{"formula": "holmium silver aluminum oxide (HoAg8Al7O16)", "sg": "P-3m1", "xc": "r2SCANh", "remark": "4f levels left out", "theoretical VBM–CBM gap [eV]": 2.6}